At the r2SCAN molecular dynamics level, the recoil ejection of AlF from the surface of fluorinated α-Al2O3(1-102), with 8.2 terminal F and 8.2 bridging F per nm² (kick along the outward normal to the group AlF as a whole, which has 3 Al-O and 2 Al-F bonds to the surface and whose Al lies 1.57 Å below the highest atom, 1.22 nm² cell at 0 K, one trajectory after a recoil of 15.79 eV) shows a magnetization integrated over the atomic spheres of the AlF at 6.67 fs of 0.00 μB, a magnetization integrated over the atomic spheres of the AlF at 13.58 fs of 0.00 μB, a magnetization integrated over the atomic spheres of the AlF at 21.04 fs of 0.00 μB, a magnetization integrated over the atomic spheres of the AlF at 28.03 fs of 0.00 μB, a magnetization integrated over the atomic spheres of the AlF at 37.32 fs of 0.00 μB and a magnetization integrated over the atomic spheres of the AlF at 47.78 fs of 0.26 μB.